Compound & Space group & System & Functional & Remark & Result \\
\hline
Ni$_3$Si & Pm-3m, No. 221 & Sn diffusing by the vacancy mechanism, initial configuration Sn on Ni site plus V(Ni), ground-state pair has Sn shifted to the Si site & PBEsol on r2SCAN geometries & not checked against measurements; an upper bound; activation energies built on it missed their lab check & E$_m$ (3D) 1.36 eV; highest transition-state energy among the impurity hops, referenced to the ground-state impurity–vacancy complex 0.62 eV \\
AuAl$_2$ & Fm-3m, No. 225 & Ca diffusing by the vacancy mechanism, replacing aluminum, with an aluminum-site vacancy as its partner & DFT-r2SCAN & not checked against measurements; activation energies built on it missed their lab check & E$_m$ (3D) 1.23 eV; highest transition-state energy among the impurity hops, referenced to the ground-state impurity–vacancy complex 1.23 eV \\
V$_2$N & P-31m, No. 162 & Mg diffusing interstitially & DFT-r2SCAN & not checked against measurements & E$_m$ (3D) 1.12 eV; solution energy at the highest saddle point, relative to bulk Mg 7.83 eV; energy cost of the true interstitial over the most stable form, where it replaces a host atom on its site 0.33 eV; direct interstitial hopping barrier (no intermediate substitutional configuration) 0.79 eV \\
diffusion of the pair of substitutional P and a vacancy on Si sites along the Σ5 (310)[001] symmetric tilt grain boundary in fluorite NiSi2 & - & - & DFT-PBEsol & not checked against measurements; a lower path may exist & diffusion barrier along [001] 1.58 eV; diffusion barrier along [1-30] 1.88 eV; lowest-direction migration energy relative to bulk 0.26 eV; migration barrier in the easiest direction minus the bulk's, plus the segregation energy -0.37 eV \\
NbN & P-6m2, No. 187 & Pt diffusing by the vacancy mechanism, replacing nitrogen, with a nitrogen-site vacancy as its partner & optB86b-vdW on r2SCAN geometries & not checked against measurements; activation energies built on it missed their lab check & activation energy for migration within the (001) plane 3.43 eV; upper bound on the barrier to 3D long-range migration, E$_m$ 4.07 eV; highest transition-state energy among the impurity hops, referenced to the ground-state impurity–vacancy complex 1.22 eV \\
diffusion of the pair of substitutional Ti and a vacancy on Ni sites along the Σ5 (310)[001] symmetric tilt grain boundary in CsCl-type NiAl & - & - & DFT-PBEsol & not checked against measurements; a lower path may exist & diffusion barrier along [001] 1.90 eV \\
Au & Fm-3m, No. 225 & Co diffusing by the vacancy mechanism, replacing gold, with a gold-site vacancy as its partner & DFT-r2SCAN & not checked against measurements & E$_m$ (3D) 0.59 eV; highest transition-state energy among the impurity hops, referenced to the ground-state impurity–vacancy complex 0.59 eV; solute–vacancy binding energy (positive = attractive) 0.01 eV \\
cubic BAs & F-43m, No. 216 & K diffusing interstitially, path: the lowest for long-range travel, charge +1 & DFT-PBEsol & not checked against measurements & activation barrier for hopping 1.23 eV; migration volume (positive if pressure raises the barrier) 1.0 Å^3; rate of change of the diffusion barrier with equibiaxial tensile strain in the (001) plane, lowest value over orientations -30 meV/%; rate of change of the diffusion barrier with equibiaxial tensile strain in the (001) plane, highest value over orientations 20 meV/%; smallest signed change in migration barrier per unit tensile strain over all orientations, uniaxial stress along [110] -117 meV/%; largest (most positive) strain coefficient of the migration energy among orientations, under uniaxial tension along [110] 88 meV/% \\
ZrC & Fm-3m, No. 225 & Ta diffusing interstitially & DFT-r2SCAN & not checked against measurements & E$_m$ (3D) 1.91 eV; solution energy at the highest saddle point, relative to bulk Ta 10.06 eV \\
NbAl$_3$ & I4/mmm, No. 139 & Cd diffusing by the vacancy mechanism, replacing aluminum, with an aluminum-site vacancy as its partner & optB86b-vdW on r2SCAN geometries & not checked against measurements; activation energies built on it missed their lab check & activation energy for migration within the (001) plane 0.88 eV; upper bound on the barrier to 3D long-range migration, E$_m$ 1.26 eV; highest transition-state energy among the impurity hops, referenced to the ground-state impurity–vacancy complex 0.88 eV \\
wurtzite BeO & P6$_3$mc, No. 186 & O-vacancy-assisted migration of O-site Cl, path: the lowest for long-range travel within one plane, charge +3 & DFT-r2SCAN & the pair may not be bound; not checked against measurements & activation barrier for hopping 2.46 eV \\
diffusion of the pair of substitutional Zn and a vacancy on Si sites along the (011) twin boundary in C54 TiSi2 & - & taking a as the shortest and c as the longest cell axis & RPBE & not checked against measurements & diffusion barrier along [100] 0.89 eV; diffusion barrier along [01-1] 0.92 eV; lowest-direction migration energy relative to bulk 0.03 eV; migration barrier in the easiest direction minus the bulk's, plus the segregation energy -0.44 eV \\